DFT results

At the LDA level, a neutral S self-interstitial in ordered Mg0.5Hg0.5S (#166) (28-atom cell, μi = μi(pure element)) (remark: doubtful: it includes the strain energy of another functional's geometry) shows a formation energy of 0.7 eV.

According to r²SCAN, the (110) surface of SnPtS2Te2 (Imm2) (10.8 Å film) has a mean distance to the nearest neighbour of 2.502 Å, a distance between the film's outermost nuclei of 9.121 Å and a shortest distance between two atoms of 2.307 Å.

According to PBEsol, a 2D form of Pb2BaC2O6F2 (#166) (2-layer) has an ionization potential of 5.2 eV.

At the HSE06 level, a neutral Ru monovacancy in AuRuNb6 (#200) (32 atoms/cell) shows a density of states within about 0.4 eV of the Fermi level of 0.730 states/eV per atom.